DFT results

At the PBE+D3(BJ) level, tetragonal NaNbO$_6$Sb$_2$ (P4mm) (at p = 4 GPa) (remark: doubtful) shows a shortest Sb–neighbor distance in the first coordination shell of 2.006 angstrom.
At the DFT (PBE) level, trigonal As$_3$In$_6$PSb$_2$ (P3m1) (-2.4% biaxial strain parallel to (0001)) (remark: doubtful: the k-mesh, or the interpolation on it, may be too coarse) shows a shortest Sb–neighbor distance in the first coordination shell of 3.112 angstrom and a distance from antimony to the furthest atom in its first coordination sphere of 3.151 angstrom.
At the PBE+D3(BJ) level, monoclinic ordered Sb$_2$S$_{1.5}$Se$_{1.5}$ (Pm) shows a shortest Sb–neighbor distance in the first coordination shell of 2.498 angstrom and a distance from antimony to the furthest atom in its first coordination sphere of 3.288 angstrom.
According to DFT (PBE), monoclinic F$_5$MgSb (P2$_1$/c) has a shortest Sb–neighbor distance in the first coordination shell of 2.028 angstrom and a distance from antimony to the furthest atom in its first coordination sphere of 2.344 angstrom.
According to PBE+D3(BJ), monoclinic ordered BiSbS$_{1.5}$Te$_{1.5}$ (Cm) has a shortest Sb–neighbor distance in the first coordination shell of 2.701 angstrom and a distance from antimony to the furthest atom in its first coordination sphere of 2.729 angstrom.
At the DFT (PBEsol) level, Ga5As3Sb2 (Cm) shows a shortest Sb–neighbor distance in the first coordination shell of 2.602 angstrom and a distance from antimony to the furthest atom in its first coordination sphere of 2.641 angstrom.
At the DFT (PBE) level, monoclinic GST225 (Cm) shows a shortest Sb–neighbor distance in the first coordination shell of 2.888 angstrom and a distance from antimony to the furthest atom in its first coordination sphere of 3.334 angstrom.
According to DFT (PBEsol), Ga2Al4As3Sb3 (Cm) has a shortest Sb–neighbor distance in the first coordination shell of 2.606 angstrom and a distance from antimony to the furthest atom in its first coordination sphere of 2.666 angstrom.